DFT results

crystal  symmetry  system  method  remark  surface energy [J/m²]
Li₂NbO₆Ta  R-3, no. 148  (11-20)-oriented surface, 5.2 Å thick  SevenNet-0 (machine-learned potential)  -  0.8
AuYZn₄  P6/mmm, no. 191  (11-20)-oriented surface, 8.8 Å thick  PBEsol  doubtful: it includes the strain energy of another functional's geometry  1.6
thortveitite (Sc2Si2O7)  C2/m  (110) surface, 15.2 Å film  LDA  doubtful: it includes the strain energy of another functional's geometry  1.2
FeCo2Si  Fm-3m  (110) surface, 5.9 Å film  PBE  doubtful: it includes the strain energy of another functional's geometry  1.9